Task: estimate the HSE12s result for a substitutional Mn impurity at the Cr site in orthorhombic scandium chromium oxide ScCrO4 in Cmcm (1 in 6).
Answer: total magnetization of the cell 7 Bohr magnetons and maximum spin magnetic moment on a single atom 1.758 Bohr magnetons

Q: What does mBEEF give for Sn substituting for Fe in Rb3FeO3 in C2/m (1 in 6)?
A: The total magnetization of the cell is 4.001 Bohr magnetons and the maximum spin magnetic moment on a single atom is 3.885 Bohr magnetons.